Simulation summary

At the r2SCAN level, dilute-limit Sn incorporation in scandium hafnium nitride (ScHf4N4) (I4/m) shows an enthalpy of solution of Sn of 3.77 eV, a Sn solution enthalpy at saturation of 4.33 eV and a misfit volume of Sn of 5.5 Å^3.
At the r2SCAN level, dilute-limit Sn incorporation in vanadium carbide (V6C5) (P3_112) shows an enthalpy of solution of Sn of 4.72 eV, a Sn solution enthalpy at saturation of 4.72 eV and a misfit volume of Sn of 6.4 Å^3.
According to r2SCAN, a dilute Sn solute in TiCr2 (Fd-3m) has an enthalpy of solution of Sn of 0.64 eV, a Sn solution enthalpy at saturation of 1.96 eV and a misfit volume of Sn of 2.3 Å^3.
At the r2SCAN level, dilute-limit Sn incorporation in iron cobalt boride (FeCo10B3) (Fm-3m) shows an enthalpy of solution of Sn of 0.01 eV, a Sn solution enthalpy at saturation of 0.01 eV and a misfit volume of Sn of 6.1 Å^3.
At the r2SCAN level, dilute-limit Sn incorporation in yttrium copper germanide (Y2CuGe3) (Fmmm) shows an enthalpy of solution of Sn of 0.72 eV, a Sn solution enthalpy at saturation of 0.72 eV and a misfit volume of Sn of 10.4 Å^3.
According to r2SCAN, dilute-limit Sn incorporation in CoIr8 intermetallic (I4/mmm) has an enthalpy of solution of Sn of 0.29 eV, a Sn solution enthalpy at saturation of 0.80 eV and a misfit volume of Sn of 5.2 Å^3.
According to r2SCAN, a dilute Sn solute in Zr4BN3 (Pm-3m) has an enthalpy of solution of Sn of 5.13 eV, a Sn solution enthalpy at saturation of 6.30 eV and a misfit volume of Sn of 2.1 Å^3.
According to r2SCAN, a dilute Sn solute in beta-ZrSi (Cmcm) has an enthalpy of solution of Sn of 0.41 eV, a Sn solution enthalpy at saturation of 0.95 eV and a misfit volume of Sn of 10.6 Å^3.
At the r2SCAN level, dilute-limit Sn incorporation in CrB-type YGe shows an enthalpy of solution of Sn of -0.25 eV, a Sn solution enthalpy at saturation of 0.23 eV and a misfit volume of Sn of 9.5 Å^3.
According to r2SCAN, a dilute Sn solute in Zr3AlC (Cmcm) has an enthalpy of solution of Sn of -1.80 eV, a Sn solution enthalpy at saturation of -0.07 eV and a misfit volume of Sn of 3.9 Å^3.
According to r2SCAN, dilute-limit Sn incorporation in iridium silicide (Ir3Si2) (P-3m1) has an enthalpy of solution of Sn of 1.03 eV, a Sn solution enthalpy at saturation of 1.53 eV and a misfit volume of Sn of 10.2 Å^3.
According to r2SCAN, dilute-limit Sn incorporation in FeCo3 intermetallic (Pm-3m) has an enthalpy of solution of Sn of 0.83 eV, a Sn solution enthalpy at saturation of 0.83 eV and a misfit volume of Sn of 7.9 Å^3.
According to r2SCAN, a dilute Sn solute in MoB3 (R-3m) has an enthalpy of solution of Sn of 4.59 eV, a Sn solution enthalpy at saturation of 4.59 eV and a misfit volume of Sn of 7.0 Å^3.
At the r2SCAN level, a dilute Sn solute in Nb5B6 (Cmmm) shows an enthalpy of solution of Sn of 3.65 eV, a Sn solution enthalpy at saturation of 3.65 eV and a misfit volume of Sn of 2.4 Å^3.